Calculated properties

| Formula | Symmetry | System | Method | Energy relative to the unstrained cell [meV/atom] | Uniaxial stress, positive in tension [GPa] |
|---|---|---|---|---|---|
| CsBiO$_3$ (cesium bismuth oxide) | Pm$\bar{3}$m | -0.8% [001] uniaxial strain | GGA-PBEsol | 0.658 | -1.496 |